Relaxed structures from a DFT study of these cases:
- a 2-atom Re cluster on Mo(110), with half a layer of O in threefold hollows (2×1)
- a single Re adatom on Mo(110), with half a layer of O in threefold hollows (2×1)
- a 3-atom Re cluster on Mo(110), with half a layer of O in threefold hollows (2×1)

They can include metastable forms and reference structures, such as a clean host or a free molecule. Learned potentials proposed many of the starting structures, and made any amorphous part.

A slab (Mo64O8Re), relaxed in r2SCAN+rVV10 with the first 32 atoms held:
73
Lattice="10.8912 0 0 -3.6304 10.2683 0 0 0 26.3" pbc="T T F"
Mo 0.908 1.284 2
Mo 3.63 1.284 2
Mo 6.353 1.284 2
Mo 9.076 1.284 2
Mo 0 3.851 2
Mo 2.723 3.851 2
Mo 5.446 3.851 2
Mo 8.168 3.851 2
Mo -0.908 6.418 2
Mo 1.815 6.418 2
Mo 4.538 6.418 2
Mo 7.261 6.418 2
Mo -1.815 8.985 2
Mo 0.908 8.985 2
Mo 3.63 8.985 2
Mo 6.353 8.985 2
Mo 0 0 4.223
Mo 2.723 0 4.223
Mo 5.446 0 4.223
Mo 8.168 0 4.223
Mo -0.908 2.567 4.223
Mo 1.815 2.567 4.223
Mo 4.538 2.567 4.223
Mo 7.261 2.567 4.223
Mo -1.815 5.134 4.223
Mo 0.908 5.134 4.223
Mo 3.63 5.134 4.223
Mo 6.353 5.134 4.223
Mo -2.723 7.701 4.223
Mo 0 7.701 4.223
Mo 2.723 7.701 4.223
Mo 5.446 7.701 4.223
Mo 3.633 1.301 6.414
Mo 9.065 1.302 6.41
Mo 2.698 3.869 6.445
Mo 8.166 3.856 6.442
Mo 1.784 6.434 6.441
Mo 7.251 6.401 6.427
Mo 0.887 8.998 6.419
Mo 6.348 8.961 6.397
Mo 0.921 1.316 6.456
Mo 6.37 1.288 6.476
Mo -0.002 3.859 6.499
Mo 5.447 3.851 6.487
Mo -0.934 6.438 6.504
Mo 4.531 6.41 6.483
Mo -1.832 8.985 6.483
Mo 3.626 8.989 6.469
Mo 10.758 0.035 8.535
Mo 2.853 0.051 8.626
Mo 5.398 0.079 8.646
Mo 4.479 2.663 8.599
Mo 3.521 5.196 8.635
Mo 8.981 5.218 8.646
Mo 2.584 7.779 8.614
Mo 1.831 2.506 8.743
Mo 7.322 2.521 8.698
Mo 9.941 2.586 8.653
Mo 0.939 5.099 8.73
Mo 6.395 5.076 8.7
Mo 5.481 7.625 8.669
Mo 0.049 7.705 8.707
Mo 4.538 10.209 8.668
Mo 8.004 7.738 8.791
O 6.788 0.912 9.834
O 0.423 3.494 9.841
O 5.877 3.457 9.81
O 4.932 6.012 9.801
O -0.509 6.134 9.808
O 4.041 8.561 9.771
O 2.32 1.234 10.39
Re -2.434 9.955 10.472
O -2.629 8.161 10.771

A slab (Mo64O8Re), relaxed in r2SCAN+rVV10 with the first 32 atoms held:
73
Lattice="10.8912 0 0 -3.6304 10.2683 0 0 0 26.3" pbc="T T F"
Mo 0.908 1.284 2
Mo 3.63 1.284 2
Mo 6.353 1.284 2
Mo 9.076 1.284 2
Mo 0 3.851 2
Mo 2.723 3.851 2
Mo 5.446 3.851 2
Mo 8.168 3.851 2
Mo -0.908 6.418 2
Mo 1.815 6.418 2
Mo 4.538 6.418 2
Mo 7.261 6.418 2
Mo -1.815 8.985 2
Mo 0.908 8.985 2
Mo 3.63 8.985 2
Mo 6.353 8.985 2
Mo 0 0 4.223
Mo 2.723 0 4.223
Mo 5.446 0 4.223
Mo 8.168 0 4.223
Mo -0.908 2.567 4.223
Mo 1.815 2.567 4.223
Mo 4.538 2.567 4.223
Mo 7.261 2.567 4.223
Mo -1.815 5.134 4.223
Mo 0.908 5.134 4.223
Mo 3.63 5.134 4.223
Mo 6.353 5.134 4.223
Mo -2.723 7.701 4.223
Mo 0 7.701 4.223
Mo 2.723 7.701 4.223
Mo 5.446 7.701 4.223
Mo 3.624 1.282 6.433
Mo 9.045 1.311 6.433
Mo 2.697 3.827 6.413
Mo 4.527 6.421 6.449
Mo 7.244 6.429 6.419
Mo 0.903 8.988 6.428
Mo 6.365 9.036 6.401
Mo 0.908 1.286 6.485
Mo 6.342 1.295 6.49
Mo -0.015 3.855 6.487
Mo 5.419 3.87 6.495
Mo 8.127 3.88 6.455
Mo -0.904 6.42 6.483
Mo 1.826 6.417 6.451
Mo -1.806 8.988 6.48
Mo 3.625 9.005 6.474
Mo 5.534 7.783 8.538
Mo 5.37 0.037 8.642
Mo 10.8 0.106 8.613
Mo 4.428 2.625 8.638
Mo 9.855 2.619 8.633
Mo 8.911 5.245 8.635
Mo 8.1 7.753 8.635
Mo 8.174 0 8.691
Mo 1.816 2.488 8.675
Mo 7.249 2.567 8.714
Mo 0.887 5.051 8.681
Mo 3.48 5.063 8.679
Mo 0.06 7.651 8.693
Mo 2.684 7.764 8.659
Mo -0.859 10.215 8.699
Mo 6.294 5.189 8.782
O 1.33 0.873 9.816
O 6.747 0.918 9.826
O 0.371 3.434 9.8
O 5.822 3.499 9.838
O -0.507 6.011 9.795
O -1.374 8.592 9.812
O 4.34 8.59 10.029
Re 4.351 6.61 10.437
O 3.376 5.117 10.748

A slab (Mo64O8Re), relaxed in RPBE with the first 32 atoms held:
73
Lattice="10.8912 0 0 -3.6304 10.2683 0 0 0 26.3" pbc="T T F"
Mo 0.908 1.284 2
Mo 3.63 1.284 2
Mo 6.353 1.284 2
Mo 9.076 1.284 2
Mo 0 3.851 2
Mo 2.723 3.851 2
Mo 5.446 3.851 2
Mo 8.168 3.851 2
Mo -0.908 6.418 2
Mo 1.815 6.418 2
Mo 4.538 6.418 2
Mo 7.261 6.418 2
Mo -1.815 8.985 2
Mo 0.908 8.985 2
Mo 3.63 8.985 2
Mo 6.353 8.985 2
Mo 0 0 4.223
Mo 2.723 0 4.223
Mo 5.446 0 4.223
Mo 8.168 0 4.223
Mo -0.908 2.567 4.223
Mo 1.815 2.567 4.223
Mo 4.538 2.567 4.223
Mo 7.261 2.567 4.223
Mo -1.815 5.134 4.223
Mo 0.908 5.134 4.223
Mo 3.63 5.134 4.223
Mo 6.353 5.134 4.223
Mo -2.723 7.701 4.223
Mo 0 7.701 4.223
Mo 2.723 7.701 4.223
Mo 5.446 7.701 4.223
Mo 6.36 9.033 6.437
Mo 0.909 1.284 6.527
Mo 3.622 1.282 6.474
Mo 6.343 1.292 6.537
Mo 9.043 1.31 6.473
Mo 2.696 3.832 6.461
Mo -0.014 3.853 6.53
Mo 5.418 3.869 6.544
Mo 8.123 3.878 6.493
Mo -0.905 6.418 6.529
Mo 1.824 6.418 6.497
Mo 4.528 6.419 6.496
Mo 7.24 6.429 6.461
Mo -1.805 8.986 6.523
Mo 0.9 8.989 6.464
Mo 3.623 9.004 6.515
Mo 5.527 7.787 8.613
Mo 5.373 0.032 8.717
Mo 10.803 0.107 8.682
Mo 4.423 2.63 8.71
Mo 9.848 2.631 8.707
Mo 8.905 5.239 8.712
Mo 2.673 7.749 8.725
Mo 8.096 7.765 8.706
Mo 8.169 0.003 8.771
Mo 1.804 2.495 8.753
Mo 7.235 2.571 8.793
Mo 0.87 5.054 8.761
Mo 3.475 5.075 8.78
Mo 0.05 7.653 8.769
Mo -0.866 10.219 8.775
Mo 6.284 5.195 8.874
O 1.33 0.874 9.927
O 6.753 0.914 9.941
O 0.365 3.433 9.915
O -0.516 6.012 9.91
O -1.37 8.594 9.925
O 5.825 3.5 9.957
O 4.412 8.599 10.181
Re 4.374 6.622 10.575
O 3.364 5.143 10.891

A slab (Mo64O8Re), relaxed in PBEsol with the first 32 atoms held:
73
Lattice="10.8912 0 0 -3.6304 10.2683 0 0 0 26.3" pbc="T T F"
Mo 0.908 1.284 2
Mo 3.63 1.284 2
Mo 6.353 1.284 2
Mo 9.076 1.284 2
Mo 0 3.851 2
Mo 2.723 3.851 2
Mo 5.446 3.851 2
Mo 8.168 3.851 2
Mo -0.908 6.418 2
Mo 1.815 6.418 2
Mo 4.538 6.418 2
Mo 7.261 6.418 2
Mo -1.815 8.985 2
Mo 0.908 8.985 2
Mo 3.63 8.985 2
Mo 6.353 8.985 2
Mo 0 0 4.223
Mo 2.723 0 4.223
Mo 5.446 0 4.223
Mo 8.168 0 4.223
Mo -0.908 2.567 4.223
Mo 1.815 2.567 4.223
Mo 4.538 2.567 4.223
Mo 7.261 2.567 4.223
Mo -1.815 5.134 4.223
Mo 0.908 5.134 4.223
Mo 3.63 5.134 4.223
Mo 6.353 5.134 4.223
Mo -2.723 7.701 4.223
Mo 0 7.701 4.223
Mo 2.723 7.701 4.223
Mo 5.446 7.701 4.223
Mo 3.622 1.281 6.413
Mo 9.042 1.311 6.413
Mo 2.692 3.825 6.394
Mo 8.123 3.88 6.432
Mo 1.827 6.416 6.436
Mo 4.522 6.421 6.431
Mo 7.241 6.429 6.401
Mo 0.904 8.987 6.408
Mo 6.369 9.042 6.374
Mo 0.906 1.289 6.459
Mo 6.341 1.295 6.467
Mo -0.02 3.854 6.461
Mo 5.414 3.87 6.472
Mo -0.906 6.421 6.462
Mo -1.805 8.989 6.457
Mo 3.624 9.004 6.451
Mo 5.548 7.807 8.491
Mo 5.377 0.042 8.599
Mo 8.162 0.003 8.647
Mo 10.81 0.116 8.569
Mo 1.8 2.495 8.633
Mo 4.43 2.624 8.594
Mo 9.855 2.629 8.593
Mo 3.468 5.047 8.649
Mo 0.868 5.052 8.637
Mo 8.912 5.248 8.595
Mo 0.054 7.655 8.649
Mo 2.697 7.758 8.622
Mo 8.111 7.765 8.594
Mo 7.234 2.576 8.665
Mo 6.273 5.199 8.732
Mo -0.865 10.221 8.652
O 1.341 0.872 9.771
O 6.758 0.926 9.779
O 0.371 3.432 9.759
O 5.829 3.506 9.787
O -0.508 6.015 9.751
O -1.361 8.595 9.768
O 4.362 8.599 9.979
Re 4.375 6.62 10.373
O 3.423 5.113 10.698

A slab (Mo64O8Re2), relaxed in r2SCAN+rVV10 with the first 32 atoms held:
74
Lattice="10.8912 0 0 -3.6304 10.2683 0 0 0 26.3" pbc="T T F"
Mo 0.908 1.284 2
Mo 3.63 1.284 2
Mo 6.353 1.284 2
Mo 9.076 1.284 2
Mo 0 3.851 2
Mo 2.723 3.851 2
Mo 5.446 3.851 2
Mo 8.168 3.851 2
Mo -0.908 6.418 2
Mo 1.815 6.418 2
Mo 4.538 6.418 2
Mo 7.261 6.418 2
Mo -1.815 8.985 2
Mo 0.908 8.985 2
Mo 3.63 8.985 2
Mo 6.353 8.985 2
Mo 0 0 4.223
Mo 2.723 0 4.223
Mo 5.446 0 4.223
Mo 8.168 0 4.223
Mo -0.908 2.567 4.223
Mo 1.815 2.567 4.223
Mo 4.538 2.567 4.223
Mo 7.261 2.567 4.223
Mo -1.815 5.134 4.223
Mo 0.908 5.134 4.223
Mo 3.63 5.134 4.223
Mo 6.353 5.134 4.223
Mo -2.723 7.701 4.223
Mo 0 7.701 4.223
Mo 2.723 7.701 4.223
Mo 5.446 7.701 4.223
Mo 3.63 1.308 6.417
Mo 9.077 1.282 6.442
Mo 8.17 3.846 6.432
Mo 2.721 3.891 6.392
Mo 1.775 6.448 6.449
Mo 7.249 6.406 6.417
Mo 0.876 9.005 6.444
Mo 6.348 8.97 6.419
Mo 0.897 1.291 6.466
Mo 6.357 1.287 6.484
Mo -0.003 3.868 6.482
Mo 5.46 3.85 6.481
Mo -0.933 6.435 6.49
Mo 4.532 6.42 6.476
Mo -1.829 8.988 6.485
Mo 3.629 8.988 6.488
Mo 5.317 0.075 8.64
Mo 1.908 2.614 8.573
Mo 4.479 2.623 8.62
Mo 3.529 5.226 8.611
Mo 8.997 5.184 8.632
Mo 2.586 7.774 8.645
Mo 2.696 0.002 8.691
Mo 10.84 0.026 8.708
Mo 7.327 2.505 8.707
Mo 9.901 2.599 8.67
Mo 0.918 5.119 8.679
Mo 6.38 5.054 8.675
Mo 5.451 7.632 8.664
Mo 8.022 7.694 8.657
Mo 4.557 10.196 8.684
Mo 0.018 7.728 8.781
O 6.776 0.873 9.804
O 5.874 3.452 9.814
O -0.475 6.032 9.827
O 4.954 6.008 9.793
O 4.019 8.559 9.796
O 0.504 3.363 9.972
Re 0.899 1.47 10.51
O 8.212 7.524 10.681
Re -1.918 9.141 10.741
O 1.519 0.315 11.901

A slab (Mo64O8Re2), relaxed in r2SCAN+rVV10 with the first 32 atoms held:
74
Lattice="10.8912 0 0 -3.6304 10.2683 0 0 0 26.3" pbc="T T F"
Mo 0.908 1.284 2
Mo 3.63 1.284 2
Mo 6.353 1.284 2
Mo 9.076 1.284 2
Mo 0 3.851 2
Mo 2.723 3.851 2
Mo 5.446 3.851 2
Mo 8.168 3.851 2
Mo -0.908 6.418 2
Mo 1.815 6.418 2
Mo 4.538 6.418 2
Mo 7.261 6.418 2
Mo -1.815 8.985 2
Mo 0.908 8.985 2
Mo 3.63 8.985 2
Mo 6.353 8.985 2
Mo 0 0 4.223
Mo 2.723 0 4.223
Mo 5.446 0 4.223
Mo 8.168 0 4.223
Mo -0.908 2.567 4.223
Mo 1.815 2.567 4.223
Mo 4.538 2.567 4.223
Mo 7.261 2.567 4.223
Mo -1.815 5.134 4.223
Mo 0.908 5.134 4.223
Mo 3.63 5.134 4.223
Mo 6.353 5.134 4.223
Mo -2.723 7.701 4.223
Mo 0 7.701 4.223
Mo 2.723 7.701 4.223
Mo 5.446 7.701 4.223
Mo 3.612 1.263 6.41
Mo 2.711 3.824 6.398
Mo 1.809 6.421 6.422
Mo 7.264 6.439 6.402
Mo 0.9 8.989 6.434
Mo 6.343 9.008 6.415
Mo 0.897 1.28 6.481
Mo 6.331 1.285 6.495
Mo 9.039 1.303 6.455
Mo 0.002 3.848 6.482
Mo 5.446 3.856 6.494
Mo 8.132 3.865 6.457
Mo -0.901 6.42 6.486
Mo 4.548 6.427 6.459
Mo -1.809 8.99 6.481
Mo 3.629 9.002 6.483
Mo 10.795 0.077 8.631
Mo 4.404 2.624 8.632
Mo 9.892 2.64 8.636
Mo 3.552 5.162 8.604
Mo 8.983 5.234 8.597
Mo 5.535 7.691 8.626
Mo 2.627 7.753 8.641
Mo 8.102 7.793 8.628
Mo 5.365 0.08 8.653
Mo 1.825 2.506 8.688
Mo 0.923 5.075 8.676
Mo 6.38 5.184 8.727
Mo 0.053 7.651 8.705
Mo -0.86 10.223 8.697
Mo 4.545 10.217 8.702
Mo 7.29 2.533 8.797
O 1.308 0.879 9.81
O 0.401 3.448 9.81
O -0.477 6.019 9.808
O -1.386 8.607 9.821
O 6.799 0.865 9.874
O 4.116 8.372 10.001
O 7.091 3.857 10.412
Re 4.174 6.427 10.546
Re 5.227 4.027 10.595
O 4.167 5.016 11.829

A slab (Mo64O8Re2), relaxed in RPBE with the first 32 atoms held:
74
Lattice="10.8912 0 0 -3.6304 10.2683 0 0 0 26.3" pbc="T T F"
Mo 0.908 1.284 2
Mo 3.63 1.284 2
Mo 6.353 1.284 2
Mo 9.076 1.284 2
Mo 0 3.851 2
Mo 2.723 3.851 2
Mo 5.446 3.851 2
Mo 8.168 3.851 2
Mo -0.908 6.418 2
Mo 1.815 6.418 2
Mo 4.538 6.418 2
Mo 7.261 6.418 2
Mo -1.815 8.985 2
Mo 0.908 8.985 2
Mo 3.63 8.985 2
Mo 6.353 8.985 2
Mo 0 0 4.223
Mo 2.723 0 4.223
Mo 5.446 0 4.223
Mo 8.168 0 4.223
Mo -0.908 2.567 4.223
Mo 1.815 2.567 4.223
Mo 4.538 2.567 4.223
Mo 7.261 2.567 4.223
Mo -1.815 5.134 4.223
Mo 0.908 5.134 4.223
Mo 3.63 5.134 4.223
Mo 6.353 5.134 4.223
Mo -2.723 7.701 4.223
Mo 0 7.701 4.223
Mo 2.723 7.701 4.223
Mo 5.446 7.701 4.223
Mo 2.715 3.889 6.43
Mo 0.893 1.291 6.512
Mo 3.626 1.312 6.457
Mo 6.358 1.285 6.529
Mo 9.078 1.28 6.488
Mo 8.17 3.845 6.471
Mo -0.006 3.866 6.523
Mo 5.46 3.851 6.522
Mo -0.933 6.436 6.536
Mo 1.771 6.448 6.492
Mo 4.531 6.419 6.52
Mo 7.248 6.407 6.46
Mo -1.829 8.987 6.524
Mo 0.874 9.006 6.484
Mo 3.629 8.985 6.535
Mo 6.348 8.97 6.461
Mo 2.693 0.015 8.748
Mo 5.315 0.077 8.72
Mo 1.898 2.624 8.651
Mo 4.476 2.639 8.69
Mo 9.908 2.594 8.75
Mo 3.528 5.231 8.684
Mo 9 5.181 8.7
Mo 5.435 7.636 8.741
Mo 8.021 7.693 8.742
Mo 2.578 7.787 8.723
Mo 10.843 0.017 8.794
Mo 7.322 2.509 8.784
Mo 0.904 5.131 8.753
Mo 6.371 5.059 8.751
Mo 4.546 10.201 8.763
Mo -0.007 7.751 8.886
O 6.777 0.877 9.921
O 5.88 3.452 9.926
O -0.472 6.03 9.947
O 4.951 6.007 9.906
O 4.017 8.56 9.914
O 0.512 3.339 10.116
Re 0.941 1.44 10.63
O 8.118 7.54 10.808
Re -1.873 9.102 10.842
O 1.644 0.3 12.027

A slab (Mo64O8Re2), relaxed in PBEsol with the first 32 atoms held:
74
Lattice="10.8912 0 0 -3.6304 10.2683 0 0 0 26.3" pbc="T T F"
Mo 0.908 1.284 2
Mo 3.63 1.284 2
Mo 6.353 1.284 2
Mo 9.076 1.284 2
Mo 0 3.851 2
Mo 2.723 3.851 2
Mo 5.446 3.851 2
Mo 8.168 3.851 2
Mo -0.908 6.418 2
Mo 1.815 6.418 2
Mo 4.538 6.418 2
Mo 7.261 6.418 2
Mo -1.815 8.985 2
Mo 0.908 8.985 2
Mo 3.63 8.985 2
Mo 6.353 8.985 2
Mo 0 0 4.223
Mo 2.723 0 4.223
Mo 5.446 0 4.223
Mo 8.168 0 4.223
Mo -0.908 2.567 4.223
Mo 1.815 2.567 4.223
Mo 4.538 2.567 4.223
Mo 7.261 2.567 4.223
Mo -1.815 5.134 4.223
Mo 0.908 5.134 4.223
Mo 3.63 5.134 4.223
Mo 6.353 5.134 4.223
Mo -2.723 7.701 4.223
Mo 0 7.701 4.223
Mo 2.723 7.701 4.223
Mo 5.446 7.701 4.223
Mo 0.892 1.292 6.441
Mo 3.631 1.313 6.394
Mo 9.079 1.28 6.426
Mo 8.171 3.843 6.412
Mo 2.721 3.895 6.369
Mo 1.768 6.45 6.434
Mo 7.246 6.402 6.396
Mo 0.874 9.006 6.423
Mo 6.347 8.968 6.399
Mo 6.357 1.288 6.462
Mo -0.007 3.867 6.46
Mo 5.458 3.854 6.456
Mo -0.935 6.436 6.468
Mo 4.527 6.421 6.453
Mo -1.832 8.987 6.452
Mo 3.625 8.987 6.467
Mo 1.909 2.638 8.518
Mo 2.691 0.024 8.623
Mo 5.321 0.079 8.601
Mo 4.487 2.638 8.573
Mo 9.915 2.59 8.631
Mo 0.897 5.128 8.637
Mo 6.37 5.06 8.63
Mo 3.534 5.237 8.57
Mo 9.002 5.184 8.587
Mo 5.433 7.635 8.62
Mo 8.026 7.684 8.617
Mo 2.584 7.787 8.608
Mo 4.545 10.2 8.642
Mo 10.845 0.005 8.664
Mo 7.319 2.509 8.66
Mo -0.013 7.747 8.747
O 6.783 0.876 9.761
O 5.889 3.453 9.768
O -0.475 6.036 9.786
O 4.96 6.007 9.751
O 4.023 8.561 9.756
O 0.523 3.339 9.934
Re 0.941 1.445 10.446
O 8.157 7.534 10.626
Re -1.888 9.118 10.66
O 1.611 0.308 11.821

A slab (Mo64O8Re3), relaxed in r2SCAN+rVV10 with the first 32 atoms held:
75
Lattice="10.8912 0 0 -3.6304 10.2683 0 0 0 26.3" pbc="T T F"
Mo 0.908 1.284 2
Mo 3.63 1.284 2
Mo 6.353 1.284 2
Mo 9.076 1.284 2
Mo 0 3.851 2
Mo 2.723 3.851 2
Mo 5.446 3.851 2
Mo 8.168 3.851 2
Mo -0.908 6.418 2
Mo 1.815 6.418 2
Mo 4.538 6.418 2
Mo 7.261 6.418 2
Mo -1.815 8.985 2
Mo 0.908 8.985 2
Mo 3.63 8.985 2
Mo 6.353 8.985 2
Mo 0 0 4.223
Mo 2.723 0 4.223
Mo 5.446 0 4.223
Mo 8.168 0 4.223
Mo -0.908 2.567 4.223
Mo 1.815 2.567 4.223
Mo 4.538 2.567 4.223
Mo 7.261 2.567 4.223
Mo -1.815 5.134 4.223
Mo 0.908 5.134 4.223
Mo 3.63 5.134 4.223
Mo 6.353 5.134 4.223
Mo -2.723 7.701 4.223
Mo 0 7.701 4.223
Mo 2.723 7.701 4.223
Mo 5.446 7.701 4.223
Mo 3.633 1.305 6.415
Mo 9.076 1.283 6.432
Mo 8.162 3.846 6.422
Mo 2.725 3.888 6.394
Mo -0.945 6.416 6.447
Mo 7.246 6.412 6.421
Mo 6.353 8.965 6.421
Mo 0.895 1.291 6.454
Mo 6.373 1.305 6.462
Mo -0.002 3.857 6.471
Mo 5.453 3.857 6.48
Mo 1.773 6.44 6.452
Mo 4.524 6.429 6.489
Mo -1.823 8.974 6.498
Mo 0.877 9.004 6.484
Mo 3.626 8.999 6.496
Mo 1.899 2.603 8.578
Mo 4.485 2.644 8.614
Mo 8.978 5.177 8.583
Mo 3.543 5.251 8.631
Mo 10.845 0.036 8.669
Mo 2.692 0.08 8.687
Mo 5.315 0.105 8.718
Mo 7.312 2.495 8.69
Mo 9.89 2.595 8.659
Mo 0.924 5.087 8.658
Mo 6.385 5.068 8.687
Mo 5.47 7.643 8.682
Mo 8.042 7.737 8.742
Mo 2.6 7.763 8.696
Mo 4.543 10.2 8.671
Mo 0.016 7.66 8.848
O 6.838 0.888 9.848
O 5.88 3.456 9.813
O -0.503 5.918 9.803
O 4.97 6.012 9.82
O 4.074 8.56 9.827
O 0.472 3.335 9.963
Re 0.808 1.45 10.521
Re 0.695 9.036 10.63
O -2.533 7.64 10.747
Re -1.703 9.256 10.851
O 1.306 0.347 11.987

A slab (Mo64O8Re3), relaxed in RPBE with the first 32 atoms held:
75
Lattice="10.8912 0 0 -3.6304 10.2683 0 0 0 26.3" pbc="T T F"
Mo 0.908 1.284 2
Mo 3.63 1.284 2
Mo 6.353 1.284 2
Mo 9.076 1.284 2
Mo 0 3.851 2
Mo 2.723 3.851 2
Mo 5.446 3.851 2
Mo 8.168 3.851 2
Mo -0.908 6.418 2
Mo 1.815 6.418 2
Mo 4.538 6.418 2
Mo 7.261 6.418 2
Mo -1.815 8.985 2
Mo 0.908 8.985 2
Mo 3.63 8.985 2
Mo 6.353 8.985 2
Mo 0 0 4.223
Mo 2.723 0 4.223
Mo 5.446 0 4.223
Mo 8.168 0 4.223
Mo -0.908 2.567 4.223
Mo 1.815 2.567 4.223
Mo 4.538 2.567 4.223
Mo 7.261 2.567 4.223
Mo -1.815 5.134 4.223
Mo 0.908 5.134 4.223
Mo 3.63 5.134 4.223
Mo 6.353 5.134 4.223
Mo -2.723 7.701 4.223
Mo 0 7.701 4.223
Mo 2.723 7.701 4.223
Mo 5.446 7.701 4.223
Mo 2.72 3.884 6.432
Mo 0.896 1.287 6.504
Mo 3.63 1.303 6.46
Mo 6.372 1.301 6.505
Mo 9.076 1.282 6.474
Mo 8.162 3.847 6.458
Mo -0.004 3.855 6.507
Mo 5.454 3.856 6.522
Mo -0.942 6.421 6.49
Mo 1.771 6.442 6.493
Mo 4.524 6.427 6.532
Mo 7.246 6.415 6.462
Mo -1.826 8.975 6.547
Mo 0.872 9.005 6.536
Mo 3.626 8.996 6.539
Mo 6.353 8.966 6.464
Mo 1.892 2.606 8.659
Mo 9.894 2.596 8.731
Mo 4.481 2.654 8.685
Mo 0.911 5.096 8.721
Mo 8.979 5.178 8.651
Mo 3.542 5.252 8.7
Mo 4.534 10.203 8.748
Mo 10.838 0.031 8.756
Mo 2.687 0.081 8.783
Mo 5.318 0.111 8.8
Mo 7.308 2.498 8.765
Mo 6.376 5.07 8.762
Mo 5.46 7.644 8.759
Mo 8.037 7.735 8.832
Mo 2.603 7.776 8.775
Mo 0.005 7.671 8.939
O 5.885 3.454 9.923
O -0.502 5.913 9.912
O 4.967 6.007 9.931
O 4.081 8.561 9.946
O 6.85 0.895 9.967
O 0.472 3.338 10.091
Re 0.798 1.447 10.644
Re 0.698 9.037 10.756
O -2.583 7.627 10.878
Re -1.723 9.243 10.985
O 1.29 0.342 12.143

A slab (Mo64O8Re3), relaxed in PBEsol with the first 32 atoms held:
75
Lattice="10.8912 0 0 -3.6304 10.2683 0 0 0 26.3" pbc="T T F"
Mo 0.908 1.284 2
Mo 3.63 1.284 2
Mo 6.353 1.284 2
Mo 9.076 1.284 2
Mo 0 3.851 2
Mo 2.723 3.851 2
Mo 5.446 3.851 2
Mo 8.168 3.851 2
Mo -0.908 6.418 2
Mo 1.815 6.418 2
Mo 4.538 6.418 2
Mo 7.261 6.418 2
Mo -1.815 8.985 2
Mo 0.908 8.985 2
Mo 3.63 8.985 2
Mo 6.353 8.985 2
Mo 0 0 4.223
Mo 2.723 0 4.223
Mo 5.446 0 4.223
Mo 8.168 0 4.223
Mo -0.908 2.567 4.223
Mo 1.815 2.567 4.223
Mo 4.538 2.567 4.223
Mo 7.261 2.567 4.223
Mo -1.815 5.134 4.223
Mo 0.908 5.134 4.223
Mo 3.63 5.134 4.223
Mo 6.353 5.134 4.223
Mo -2.723 7.701 4.223
Mo 0 7.701 4.223
Mo 2.723 7.701 4.223
Mo 5.446 7.701 4.223
Mo 0.892 1.289 6.432
Mo 3.635 1.307 6.395
Mo 6.372 1.306 6.439
Mo 9.078 1.281 6.415
Mo 8.162 3.845 6.401
Mo -0.006 3.856 6.445
Mo 2.726 3.89 6.372
Mo -0.946 6.417 6.422
Mo 1.767 6.442 6.434
Mo 7.245 6.413 6.401
Mo 6.353 8.964 6.402
Mo 5.452 3.861 6.455
Mo 4.52 6.431 6.464
Mo -1.827 8.974 6.473
Mo 0.875 9.004 6.461
Mo 3.623 8.999 6.471
Mo 1.901 2.617 8.528
Mo 8.98 5.18 8.539
Mo 10.846 0.024 8.63
Mo 2.688 0.095 8.642
Mo 7.304 2.502 8.643
Mo 9.898 2.591 8.618
Mo 4.491 2.657 8.573
Mo 0.907 5.089 8.609
Mo 6.374 5.072 8.641
Mo 3.546 5.26 8.585
Mo 5.455 7.645 8.636
Mo 4.534 10.203 8.628
Mo 5.324 0.115 8.676
Mo 8.041 7.732 8.708
Mo 2.602 7.783 8.662
Mo -0.007 7.664 8.795
O 6.843 0.892 9.802
O 5.893 3.458 9.768
O -0.496 5.923 9.754
O 4.975 6.01 9.774
O 4.081 8.563 9.786
O 0.485 3.331 9.914
Re 0.816 1.448 10.466
Re 0.678 9.047 10.567
O -2.551 7.633 10.694
Re -1.721 9.257 10.795
O 1.308 0.35 11.936
